Simulation summary

PBEsol run on monoclinic (P21/c) ZrO2 with S on 6.25% of the anion sites, σ = 0, Zr32O60S4 supercell (remark: not checked against measurements) finished: smallest of the three pseudocubic lattice parameters = 5.176 Å, bpc (apc ≤ bpc ≤ cpc) = 5.226 Å, longest edge of the pseudocubic cell = 5.303 Å
HSE06 + Boltzmann transport with a constant mean free path run on Lu5Pb3 (space group P6_3/mcm), at the r2SCAN equilibrium geometry (remark: not checked against measurements) finished: [ρ(B) − ρ(0)]/ρ(0) (orbital, B ⊥ J, mean of three axes, Bλ = 100 T nm) = 2.9 %, [ρ(B) − ρ(0)]/ρ(0) (orbital, B ⊥ J, mean of three axes, Bλ = 1000 T nm) = 63 %, longitudinal orbital MR ratio [ρ(B) − ρ(0)]/ρ(0) at Bℓ = 100 T nm, three-axis mean = 1.2 %, longitudinal orbital MR ratio [ρ(B) − ρ(0)]/ρ(0) at Bℓ = 1000 T nm, three-axis mean = 22 %
r2SCAN run on InGaZnO4 in the amorphous phase, Zn atom (bonded to 4 O at 1.92 to 2.00 Å), defect-free, melt-quenched sample 8 (remark: such values missed their lab check; a learned potential made the glass) finished: ⁶⁷Zn quadrupolar coupling constant C_Q = -15.2 MHz, ηQ = 0.85
r²SCAN+rVV10//rev-vdW-DF2 run on reaction Ru(acac)2(CO)2* → Ru(CH3C(O)CC(CH3)O)(acac)(CO)2* + H* on Al-terminated RuAl(100), acac: acetylacetonate (remark: this method puts whole depositions too far uphill; a bond is so stretched that an adsorbate may be little more than its pieces) finished: ΔE of reaction with adsorbates at infinite separation = -0.77 eV
r²SCAN+rVV10 run on monoclinic (P21/c) HfO2 with Sr on 3.12% of the cation sites and compensating vacancies on 1.56% of the O sites, clamped to the polar phase's (111) plane at -1% biaxial strain, in its own lowest orientation, one quasi-random Hf31SrO63 cell (remark: the monoclinic phase is strongly distorted) finished: crystal volume per cation-sublattice site = 34.71 Å^3, mean in-plane stress (tensile positive) = -0.6 GPa
ωB97X-D3(BJ) run on silylation channel of the gas-phase Zn(C2H5)2 + Si2H6 reaction leading to Zn(C2H5)(SiH3) + SiH3CH2CH3 finished: Δ‡S at 298 K and 1 bar (singlet PES, referenced to separated reactants) = -176.5 J/(mol K), ZPE correction to the singlet barrier height measured from the isolated reactants = 7.2 kJ mol⁻¹
rev-vdW-DF2 run on SiI2CH3(ads) on Si-terminated WSi2(112), tetragonal phase finished: shortest Si_ads–Si_surf distance = 2.34 Å, intramolecular C–H bond length of the adsorbed species = 1.10 Å, intramolecular C–Si bond length of the adsorbed species = 1.87 Å, intramolecular Si–I bond length of the adsorbed species = 2.49 Å
transition-state theory on RPBE//r²SCAN+rVV10 run on H-covered Si(001)-2×1, with one Ga atom as the first atom's partner in its dimer, reaction H* + H* → H2(g) (recombinative desorption) at neighbouring atoms of two dimers in one row (Si-H and Si-H), no H on Ga, 2.36 nm² cell (remark: r2SCAN+rVV10 missed its lab check on barriers) finished: lg(k/s⁻¹) at 400 °C = -1.0, lg(k/s⁻¹) at 600 °C = 2.6, lg(k/s⁻¹) at 800 °C = 4.8, lg(k/s⁻¹) at 1000 °C = 6.3
HSE06 on r²SCAN geometries run on amorphous In-Zn oxide (In:Zn = 5:1), O atom (bonded to 4 In; 3.70 Å from the defect) at interstitial H (charge -1; as a hydroxyl; nearest metals In at 2.7 Å, In at 2.8 Å, In at 2.8 Å, In at 2.8 Å and In at 2.9 Å) (remark: such values missed their lab check; a learned potential made the glass; metals trap two of the electrons, and in HSE06 such forms are almost never as stable as charge +1; includes a lasting rearrangement of the glass) finished: ¹⁷O quadrupolar coupling constant C_Q = 1.84 MHz
ωB97X-D3(BJ) run on gaseous Bi(OtBu)3, name: tris(tert-butoxo)bismuth finished: shortest central atom–ligand distance d(Bi–O) = 2.030 Å, longest Bi–O distance from the central atom to a ligand = 2.065 Å, θ_min(O–Bi–O) = 93 degrees, largest O–Bi–O bond angle = 99 degrees
r²SCAN with a full core hole run on amorphous In-Ga-Zn oxide (In:Ga:Zn = 1:3:6), O atom (neighbours Ga at 1.82 Å (which has 4 O), Ga at 1.84 Å (4 O), Zn at 2.12 Å (4 O); 2.24 Å from the defect) at an O vacancy (charge +2; the missing O was bonded to 1 Ga and 3 Zn; nearest metals Zn at 1.9 Å, Zn at 2.4 Å, Ga at 2.8 Å, Zn at 3.0 Å and Zn at 3.1 Å), 1 eV broadening, energy scale calibrated to ZnO's measured peak (remark: such values missed their lab check; a learned potential made the glass) finished: X-ray absorption onset E_onset at the O K edge (0.25 Mb criterion) = 532.28 eV, spectral centroid Ec of the oxygen K-edge absorption in the range 528 to 548 eV = 538.67 eV, oxygen K-edge absorption peak energy (1st of 3 peaks) = 534.4 eV, energy position of oxygen K-edge XANES peak 2 of 3 = 537.1 eV, energy of the 3rd of 3 absorption maxima at the oxygen K edge = 538.3 eV
CCSD(T)//ωB97X-D3(BJ) run on gas-phase dissociative ionization e⁻ + AlCpH → AlH + Cp⁺ + 2 e⁻ (remark: not checked against measurements) finished: 0 K thermochemical threshold energy = 10.47 eV
HSE06-D3(BJ)//r²SCAN+rVV10 run on otherwise H-saturated Si(001)(2×1) containing SB steps without rebonding, reaction Cl* + H* → HCl(g) (recombinative desorption) at two neighbouring atoms of a step's edge (Ge-Cl and Ge-H), cell cross-section 4.73 nm² parallel to the surface (remark: r2SCAN+rVV10 missed its lab check on barriers; a spin crossing wasn't calculated; a state with two lone dangling bonds may have a lower, spin-polarized form; its electronic state is in doubt; the saddle may be that of another motion) finished: max(Ej − Ei) over all states i and later states j of the reaction path, including the desorbed state = 2.44 eV
rev-vdW-DF2//r²SCAN+rVV10 run on a-SiO2 (4.1 OH/nm²), reaction O-H* + MoO2Cl2 → O-MoO2Cl* + HCl at a full inhibitor layer of (dimethylamino)trimethylsilane (bound by SiMe3(NMe2) + H* → SiC3H9* + C2H7N; 2.8 per nm²), cell footprint 1.45 nm² (remark: not checked against measurements; one patch of a glass that a learned potential made; the slab has a lower form) finished: ETS relative to the separated reactants = 0.99 eV, energy barrier with respect to the adsorbed state = 1.36 eV, ΔE, separated reactants → adsorbed products = 0.32 eV, overall reaction energy, separated reactants to separated products = 0.50 eV
r²SCAN-D4//ωB97X-D3(BJ) run on gas-phase dissociative electron attachment e⁻ + PH2(tBu) → PH2⁻ + tBu (remark: not checked against measurements) finished: 0 K thermochemical threshold energy = 1.29 eV
HSE06 run on beta-Si3N4 (space group P6_3/m), H_i–V_N complex, charge -1, spin 1/2, on the N site with 3 Si at a mean 1.74 Å, about C1 symmetry, nucleus: Si with 4 N at 1.73 to 1.74 Å, 3.08 Å from the atom with the most spin (remark: this charge is never the stable one; the isotropic part lacks core polarization) finished: Fermi-contact hyperfine coupling a for silicon-29 = -48.8 MHz, anisotropic ²⁹Si hyperfine constant b (A∥ = a + 2b) = -2.94 MHz